According to HSE06 on r2SCAN geometries, an O atom (bonded to 2 In, 1 Ga and 1 Zn at 2.12 to 2.19 Å) in non-crystalline InGaZnO$_{4}$ formed by cooling at 3 kelvin per picosecond (defect-free, melt-quenched sample 8) (remark: such values missed their lab check; a learned potential made the glass) has a ¹⁷O quadrupolar coupling constant C_Q of -2.23 MHz.